Computed values

B20 ruthenium monosilicide | LDA | total energy with respect to the CsCl structure type 11.62 meV/atom
cubic cesium chloride (CsCl) (F-43m) | PW91 (remark: doubtful: it includes the strain energy of another functional's geometry) | total energy with respect to the CsCl structure type 23.59 meV/atom